Simulation summary

PET-MAD-S 1.6 (machine-learned potential) gives WMoO6 in P2_1 (ε_biax = +0.8% in the (001) plane) a lowest zone-centre optic mode frequency (negative when imaginary) of 66.54 cm-1.

DFT (PBEsol) gives LaTaO4 in P2/c (-0.5% uniaxial strain along [001]) a lowest zone-centre optic mode frequency (negative when imaginary) of 102.7 cm-1.

r2SCAN meta-GGA gives TlSe-type KInS2 in I4/mcm (on the lattice of TlInS2) a lowest zone-centre optic mode frequency (negative when imaginary) of 72.73 cm-1, an average ε∞ of 4.451, a directionally averaged long-wavelength refractive index of 2.110 and a birefringence Δn (ne − no) of 0.286.

DFT (PBE) gives B2 TiRu in Pm-3m (+3.6% (111) biaxial strain, out-of-plane dimension fixed) a lowest zone-centre optic mode frequency (negative when imaginary) of 175.5 cm-1.

SevenNet-l3i5+D3(BJ) (machine-learned potential) predicts that marcasite-type RuAs2 in Pnnm (+3% biaxial strain in the (001) plane, other dimensions held) has a lowest zone-centre optic mode frequency (negative when imaginary) of 87.95 cm-1.

PBEsol+D3(BJ) gives MgZnSe2 in P63mc a lowest zone-centre optic mode frequency (negative when imaginary) of 28.04 cm-1.

PET-OMat-S (machine-learned potential) gives Sn3N4 in I-43d a lowest zone-centre optic mode frequency (negative when imaginary) of 79.65 cm-1.

DFT (PBEsol) gives ScCuSTe in Pmm2 (-1% strain applied along the [001] axis) a lowest zone-centre optic mode frequency (negative when imaginary) of 85.45 cm-1.

r2SCAN meta-GGA gives cubic perovskite CsCaF3 in Pm-3m a lowest zone-centre optic mode frequency (negative when imaginary) of 95.55 cm-1.

PET-OMat-S (machine-learned potential) predicts that CrSeO6 in Pmma has a lowest zone-centre optic mode frequency (negative when imaginary) of -466.5 cm-1.

DFT (PBEsol) gives rocksalt PbTe in Fm-3m (-1.2% strain applied along the [001] axis) a lowest zone-centre optic mode frequency (negative when imaginary) of 42.04 cm-1.

MACE-MPA-0 (machine-learned potential) predicts that Ca2NbPbO6 in P4/mmm has a lowest zone-centre optic mode frequency (negative when imaginary) of -209.9 cm-1.

PET-OMat-S (machine-learned potential) predicts that Li3Ru3PdO8 in R-3m has a lowest zone-centre optic mode frequency (negative when imaginary) of -144.9 cm-1.

rigid-ion Morse (force field) gives BaZrO3 in I4/mcm (-1.5% uniaxial strain along [001]) (remark: doubtful: the result may have an error that comes from the set-up or the analysis) a lowest zone-centre optic mode frequency (negative when imaginary) of 136.8 cm-1.

DFT-LDA predicts that B1 NaCl (+1% strain applied along the [001] axis) (remark: doubtful) has a lowest zone-centre optic mode frequency (negative when imaginary) of 184.2 cm-1.

DFT (PBE) gives Na3ClI2 in P-3m1 a lowest zone-centre optic mode frequency (negative when imaginary) of 42.38 cm-1 and an average ε∞ of 3.111.

MACE-MPA-0 (machine-learned potential) gives CrAl2B2 in Imm2 (remark: doubtful: it relaxed to a cell whose proportions differ from the given one's by over 8%) a lowest zone-centre optic mode frequency (negative when imaginary) of 139.4 cm-1.

DFT (PBEsol) predicts that Al2PAs in R3m (uniaxial [0001] strain of +3%, laterally clamped) has a lowest zone-centre optic mode frequency (negative when imaginary) of 90.68 cm-1 and an average ε∞ of 9.042.

Stillinger-Weber (force field) gives wurtzite CdTe a lowest zone-centre optic mode frequency (negative when imaginary) of 53.30 cm-1.

rigid-ion Morse (force field) gives CoAl2O4 in Fd-3m (+2.4% biaxial strain in the (001) plane) a lowest zone-centre optic mode frequency (negative when imaginary) of 180.7 cm-1.

r2SCAN meta-GGA gives Hf3TiO8 in P-43m a lowest zone-centre optic mode frequency (negative when imaginary) of 101.1 cm-1, an average ε∞ of 5.072, a directionally averaged long-wavelength refractive index of 2.252 and a birefringence Δn (ne − no) of 0.000.

PET-OMat-S (machine-learned potential) predicts that WSeO6 in P2_1 has a lowest zone-centre optic mode frequency (negative when imaginary) of 60.42 cm-1.

DFT (PBEsol) gives TlGaP2 in R3m (lattice parameters set to TlInP2 values) a lowest zone-centre optic mode frequency (negative when imaginary) of 55.71 cm-1.

DFT (PBEsol) gives ScBiO2Te in I4mm (ε_biax = -3% in the (110) plane) a lowest zone-centre optic mode frequency (negative when imaginary) of 60.09 cm-1.